Simulation summary

At the PBEsol level, Sc<sub>2</sub>PSe in Pmmn, orthorhombic (ε<sub>biax</sub> = +1.5% in the (001) plane) shows a volume per atom of 19.3 Å³ per atom.
According to PBEsol, rock salt yttrium mononitride in Fm-3m, cubic (-1% [001] uniaxial strain) has an E<sub>strain</sub> of 1.492 meV atom⁻¹ and a longitudinal stress in uniaxial tension (+) or compression (−) of -3.320 GPa.